First-principles data

According to HSE06, Al1 N4 Re1 Zn1 [I-4] has a calculated Eg (direct) of 2.54 eV, a mass density of 5.97 g cm⁻³ and a signed distance to the hull of all other phases (positive above) of 217 meV per atom.

At the PBEsol level, Li4W3O8 [R3m] shows a mass density of 8.33 g cm⁻³ and a signed distance to the hull of all other phases (positive above) of 28 meV per atom.

According to r²SCAN, Mo3 Si3 Tc2 [I4/m] has a signed distance to the hull of all other phases (positive above) of 25 meV per atom and a density of states at the Fermi level of 0.80 per eV per atom.

According to r²SCAN, a scheelite-type SrCrO₄(123) slab (no spin) has a VBM depth below vacuum of 7.47 eV.